Simulation summary

At the optPBE-vdW level, the (10-10) Mg3Y3RhPd2 surface (P-62m) (t_film = 12.6 Å) shows a work function of 3.27 eV.
At the r2SCAN+SOC level, the (101) surface of Ta5Cu4Ge4 (I4/m) (3.4 Å film) shows a work function of 4.30 eV.
At the HSE06 level, the (101) surface of HfTa4Si3 (I4/mcm) (9.0 Å film) shows a computed band-gap energy of 0.00 eV.
At the HISS+SOC level, the (101) surface of BeCu2I4 (I-42m) (10.5 Å film) shows a computed direct gap Eg,dir of 4.276 eV.
According to LDA, Mg2Ni3In3 (P6_3/mcm) has an electronic DOS in a window of about ±0.4 eV centered on the Fermi energy of 0.383 states/eV per atom.
At the GAM level, PdPt3Si8 (C2/m) shows a volume of 15.4 A^3/atom.
At the PBEsol level, SrAu3Sn3 (Pmmn) shows a B0 of 70 GPa.
According to HSE06, a neutral H interstitial in TiTaNb6 (Amm2) (32-atom cell) has an electronic DOS in a window of about ±0.4 eV centered on the Fermi energy of 1.087 states/eV per atom.
According to PBEsol+SOC, the (100) U2Pt2In surface (P4/mbm) (t_film = 7.7 Å) (remark: not the ground state) has a work function of 3.51 eV.
At the HSE06 level, PtPS (P213) shows an electronic DOS in a window of about ±0.4 eV centered on the Fermi energy of 0.390 states/eV per atom.
At the SOGGA level, the (110) Heusler MnRu2Ga surface (Fm-3m) (t_film = 8.4 Å) (remark: not the ground state; doubtful: it includes the strain energy of another functional's geometry) shows a γ_surf of 2.79 J/m2.
According to PBEsol, Bi2VSbO8 (I-4) has a volume of 13.1 A^3/atom.
According to r2SCAN+SOC, Cu substituting for Ta in rock-salt TaC (Fm-3m) (1 in 16) (remark: doubtful) has a substitutional energy of 4.40 eV.
At the TPSSh level, Sc_Y^{0} (site 3 of 3) in Y3Sc4AlN8 (P2) (32 atoms per supercell) shows a computed maximum gap around the Fermi energy of 0.830 eV and a computed HOMO-LUMO gap of 0.830 eV.
According to r2SCAN+rVV10, Ag_Li in LiLa2FeO6 (R-3) (1 out of 4) (remark: not the ground state) has a computed maximum gap around the Fermi energy of 0.418 eV and a computed HOMO-LUMO gap of 0.000 eV.
According to PBEsol, TaMoAs4 (P2/m) has a volume of 17.1 A^3/atom.